First-principles data

According to hybrid DFT (HSE06), Zr2RuGe [P21/m] has a lowest q = 0 optical phonon frequency ν_opt (minus sign if imaginary) of 75.28 cm⁻¹.
At the hybrid DFT (HSE06) level, MgHfRuCu [F-43m, #216] shows a calculated band gap of 0.00 eV.
At the DD-RSH-CAM level, Ba2Ag2SeTeF2 [P4mm, #99] (-1.5% biaxial strain parallel to (100)) shows a calculated band gap of 2.83 eV.
At the DFT (PBEsol) level, Cr4NiGaS8 [F-43m] shows a lowest q = 0 optical phonon frequency ν_opt (minus sign if imaginary) of 88.05 cm⁻¹.
At the DFT (r2SCAN) level, CsK4F5 [C2/m, #12] shows a volumetric mass density of 3.124 g/cc, a mean nearest-neighbor separation of 2.640 Å, a unit-cell edge length a of 12.79 Å, a cell length b of 3.861 Å, a c of 9.495 Å and a lattice parameter β (conventional cell) of 119.4 degrees.
At the Stillinger-Weber (force field) level, CdHg3Se2STe [Cm, #8] shows a G_Hill of 20.90 GPa, a polycrystalline Young's modulus (Hill) of 55.34 GPa, a highest zone-center phonon frequency of the computed cell of 330.3 cm⁻¹, a mixing energy relative to CdHg3Se3Te and CdHg3S3Te in the R3m structure of 1.171 meV per atom, a ν_VRH of 0.324 and a longitudinal sound velocity v_l (polycrystalline) of 3.273 km/s.
At the hybrid DFT (HSE06) level, TaVMoP3 [Cm] shows a calculated band gap of 0.00 eV.
According to DFT (PBEsol), TiGeSi2O8 [Immm, #71] (+0.8% biaxial strain parallel to (001)) (remark: without LO-TO splitting) has a highest-frequency Γ mode without LO–TO splitting of 871 cm⁻¹.
At the DFT (r2SCAN) level, tungsten mononitride [P63mc, #186] shows a phonon-limited in-plane resistivity ρ_ab at 300 K of 72.56 μΩ·cm, a c-axis electron-phonon resistivity at 300 K of 43.04 μΩ·cm, an electron-phonon coupling constant λ of 1.722 and a mean free path of electrons at 300 K of 1.545 nm.
According to DD-r2SCANH, cubic zinc dioxide has a calculated lowest direct bandgap of 5.932 eV.
According to DFT (PBEsol), ScRu2P2 [I4/mmm] has an elastic modulus C33 of 343.9 GPa, an elastic modulus C44 of 71.10 GPa, a Drude ħω_p (rms average over x, y and z) of 4.414 eV, a bare in-plane plasma frequency ω_p,ab of 3.934 eV, an intraband plasma energy for polarisation parallel to the c axis of 5.245 eV and a ρ × λ (directional average) of 14.86 10⁻¹⁶ Ω m².
According to hybrid DFT (HSE06), Rb3AuI2 [I4/mmm] has a formation energy from the elements of -1.20 eV/atom.
At the HISS level, AgAu2PSe4 [I222] (at 1.5 GPa) shows a calculated band gap of 1.89 eV.
At the PET-MAD-S 1.6 (machine-learned potential) level, Sn2GePb2 [R-3m, #166] shows a mean atomic volume of 35.1 Å^3/atom.
According to DFT (r2SCAN), HgZn4Te5 [Imm2, #44] has a mean atomic volume of 29.8 Å^3/atom.
At the DFT (PBEsol) level, SrCaAuAl [Amm2] shows a room-temperature resistivity of 34.0 μΩ·cm.